PBE0-D3(BJ)//ωB97X-D3(BJ) run on electron-induced heterolysis Co(CO)(NO)(PF3) → Co(CO)(NO)⁺ + PF3⁻ in the gas phase (remark: not checked against measurements) finished: thermochemical threshold Eth(0 K) = 8.93 eV
r2SCAN on HSE06 geometries run on α-GaN, Fe incorporated on the Ga sublattice complexed with a vacant N site, charge +3, spin 5/2, about C3v symmetry, nucleus: Ga with 4 N at 1.94 to 1.96 Å, 4.11 Å from the atom with the most spin, mean of 3 alike finished: ⁶⁹Ga quadrupole coupling constant = 3.13 MHz, Voronoi spin population of the atom = 0.000 electrons
optB88-vdW//rev-vdW-DF2 run on the reaction Al(EtCp)I* → Al(EtCp)* + I* on Al/Ni-terminated NiAl(110) (remark: this method puts whole depositions too far uphill) finished: energy of reaction with all species adsorbed separately = -0.42 eV
RPBE run on Al3Y intermetallic in #194, exchange of a host Al atom with a neighboring Al vacancy, 2.78 Å jump with fractional vector 0.14, -0.14, 0.5 (remark: not checked against measurements) finished: energy barrier Eb = 0.77 eV
rev-vdW-DF2 run on I-transfer step from adsorbed CH3I to the Mo(321) surface, CH3I* → CH3* + I* (remark: not checked against measurements) finished: energy of reaction with all species adsorbed separately = -2.38 eV
PBEsol run on Al3Ni in Pnma, randomly placed Al atoms on Ni sites, 6.2 per 100 lattice sites, or 25% of the Ni sites (remark: many defects may have changed form on relaxing; a cell changed shape, which a film might not allow) finished: density of states at the Fermi level = 0.30 states/(eV atom)
transition-state theory on rev-vdW-DF2//r2SCAN+rVV10 run on bare Pt(111) slab, dimethylbis(methylcyclopentadienyl)hafnium adsorbed, 1.07 nm² cell, gas at 10 Pa (remark: this method missed its lab check on desorption; a lower, reacted state exists; its electronic state is in doubt) finished: log10 of the equilibrium fractional coverage by the intact molecule at 250 °C, ignoring reactions = -0.2
r2SCAN-D4//ωB97X-D3(BJ) run on gas-phase dissociative ionization e⁻ + EtCOMe → CH3CH2CO⁺ + CH3 + 2 e⁻, parent molecule: 2-butanone finished: thermochemical threshold Eth(0 K) = 10.16 eV
B2GP-PLYP-D3(BJ)//ωB97X-D3(BJ) run on gas-phase dissociative electron attachment e⁻ + Ga(C5Me5)Me → GaMe + C5Me5⁻ (remark: not checked against measurements) finished: thermochemical threshold Eth(0 K) = -0.08 eV
optB88-vdW//rev-vdW-DF2 run on rhodium boride Rh5B4 in #194 (remark: not checked against measurements; has imaginary modes) finished: formation energy per atom = -0.33 eV per atom
PBEsol run on an O vacancy in a stack of monoclinic ZrO2(010) between TiN(001) electrodes, 2.0 Å from the electrode's outer plane at interface 2, at a site bonded to 1 Ti + 2 Zr, 9.2×10¹³ per cm² (remark: one site in one model; includes a wider rearrangement of the stack; not checked against measurements) finished: formation energy with the electron reservoir at the electrode Fermi level and O2 molecules as the atomic reservoir = 5.28 eV, scavenging energy to move this site's O into the electrode (negative if favourable) (on an inner site of the electrode's N in its middle plane, which is pushed towards the interface or into it) = 6.62 eV, oxygen scavenging energy of this site, with the O filling an existing N vacancy of the electrode (negative = favorable) = 1.03 eV, segregation energy of this site's O to the nearer interface (negative = segregation favored) = 0.05 eV
PBEsol run on single Ru adatom on the Cu(111) surface alloy with 25 at.% Mn in the outermost layer (remark: not checked against measurements; a lower route may have been missed; functionals disagree on its spin; the added element's arrangement is assumed) finished: Ea for hopping along the fast-diffusion direction = 0.527 eV
r2SCAN-D4//ωB97X-D3(BJ) run on gas-phase dissociative ionization e⁻ + SnMe3Br → SnMe3⁺ + Br + 2 e⁻ (remark: not checked against measurements) finished: thermochemical threshold Eth(0 K) = 10.09 eV
DD-r2SCAN run on 4H-SiC, Ag incorporated on the Si sublattice, on the hexagonal site of Si, net spin 2 μB at charge -1 and 1 μB at charge -2 (remark: the spin is unsure; such barriers missed their lab check, and real ones can be far lower) finished: non-radiative electron-capture barrier by Marcus theory, starting from charge state -1 = 0.98 eV
HSE06 run on oxygen vacancy with incorporated hydrogen near the interface between amorphous Al2O3 and the amorphous InGa3Zn2O8 beneath it, 0.7 Å into the amorphous Al2O3 from interface 1 (remark: one site in one model; a lower structure may be missing; the passivant doesn't stay bonded at the defect; includes a wider rearrangement of the stack; not checked against measurements) finished: binding energy (positive if bound) relative to interstitial H 4.1 Å into the amorphous Al2O3, Fermi level at the VBM of amorphous InGa3Zn2O8 = 0.72 eV, Eb(H) referenced to H interstitial 4.1 Å inside a-Al2O3, bound > 0, EF = EC of a-InGa3Zn2O8 = 0.72 eV
r2SCAN+rVV10 run on α-cristobalite SiO2(101) surface with 4.9 single silanol groups per nm², Br atom (bonded to Al; accepting an H bond from O; one of 2 alike) of intact adsorbed AlBr3, coverage 0.61 per nm² finished: bond distance R(Br–Al) = 2.28 Å, hydrogen-bond distance to the H of the donor O–H group = 2.54 Å, z − z(top heavy atom of the adsorbate-free surface) = 1.7 Å
r2SCAN-D4//ωB97X-D3(BJ) run on Cl-atom loss on electron ionization of gaseous SiFClBr2 (products: SiFBr2⁺ + Cl + 2 e⁻) (remark: not checked against measurements) finished: thermochemical threshold Eth(0 K) = 12.59 eV
PBEsol run on polar orthorhombic (Pca21) ZrO2, (111) film at +3% biaxial strain (remark: not checked against measurements) finished: one third of the trace of the static dielectric tensor at fixed strain = 32.2, static dielectric constant normal to the film at fixed strain = 31.2, tr(ε∞)/3 = 5.49, static dielectric tensor component ε11 at fixed strain, with 1 along the long axis a = 23.8, static dielectric constant along b at fixed strain = 35.1, static dielectric constant along the polar c axis at fixed strain = 37.8
HSE06 run on rocksalt TiN (remark: not checked against measurements) finished: areal ballistic conductance for transport normal to the (001) plane = 1.14 ×10¹⁵ S/m², areal ballistic conductance for transport normal to the (110) plane = 1.27 ×10¹⁵ S/m², areal ballistic conductance for transport normal to the (111) plane = 1.33 ×10¹⁵ S/m², ⟨G/A⟩ in the ballistic limit, averaged over all plane normals = 1.26 ×10¹⁵ S/m²
HSE06 run on InGaZnO4 in P2/m, Fe on Ga's site, Ga and Zn ordered in rows, charge +1, spin 2, about Cs symmetry, nucleus: In with 6 O at 2.13 to 2.33 Å, 3.66 Å from the atom with the most spin, mean of 2 alike (remark: the sign means little, as η is near 1) finished: quadrupolar coupling constant CQ of ¹¹⁵In = 191 MHz, asymmetry parameter of the electric-field-gradient (EFG) tensor = 0.91
optB88-vdW//rev-vdW-DF2 run on reaction SiC* → C* + Si* on Ru/Si-terminated CsCl-type RuSi(110) (remark: not checked against measurements) finished: energy of reaction with all species adsorbed separately = 0.30 eV
HSE06 run on HfO2/SiO2 on Si0.75Ge0.25(001) pseudomorphically strained to Si, Si atom (bonded to 1 H at 1.65 Å, 2 Si at 2.33 to 2.34 Å and 2 Ge at 2.37 to 2.56 Å; bonded to the added H; 7.5 Å into the Si0.75Ge0.25 from the Si0.75Ge0.25/SiO2 interface at the channel's upper face) at interstitial H (charge -1; 7.5 Å into the Si0.75Ge0.25 from the Si0.75Ge0.25/SiO2 interface at the channel's lower face) in a stack (remark: one small model of the interface; the alloy is an ordered stand-in) finished: IAO partial charge on Si in the ground state = 0.11 e
rev-vdW-DF2 run on reaction Ru(Me-amd)* + O* → Ru(CH3NC(CH3)NCH2)* + OH* on Ru(0001), Me-amd: N,N'-dimethylacetamidinate (remark: this method puts whole depositions too far uphill) finished: energy of reaction with all species adsorbed separately = 0.31 eV
ωB97X-D3(BJ) run on transition state of the gas-phase silylation SiHCl3 + SiHCl3 → Si2Cl6 + H2, singlet path finished: Si-H distance (shorter breaking bond) = 1.68 Å, Si-H Mayer bond order (shorter breaking bond) = 0.45, Si-H distance (longer breaking bond) = 1.92 Å, Si-H Mayer bond order (longer breaking bond) = 0.20, forming Si–Si bond length = 2.58 Å, Mayer bond index of the incipient Si–Si bond = 0.60